First-principles data

r2SCAN predicts that orthorhombic Ge2Si2TaTi in F222 has a heat of formation of -0.37 eV per atom. PBEsol gives monoclinic O6Si2Ti in C2 ((001) in-plane biaxial strain of -2.4%, no out-of-plane cell relaxation) an average nearest-neighbor distance ⟨dNN⟩ of 1.653 Å, a shortest Ti–neighbor distance in the first coordination shell of 1.804 Å and a d_max from Ti to its first coordination shell of 1.809 Å.